Simulation summary

| Formula | Space group | System | Theory | Result |
|---|---|---|---|---|
| Mg$_{3}$Sn | No. 194 | - | DFT-LDA | DOS within ~0.2 eV of E$_{F}$ 0.444 states/eV per atom |
| ordered WS$_{1.5}$Te$_{0.5}$ | No. 156 | Br replacing S (Br$_{\mathrm{S}}$) (site 3 of 3), 1/12 substitution | PBE+D3(BJ) | unit-cell parameter a 3.247 angstrom; unit cell dimension c 12.58 angstrom; mean dopant–neighbour distance over the 3 closest atoms 2.651 angstrom; per-atom volume change ΔV/V$_{0}$ 1.241 % |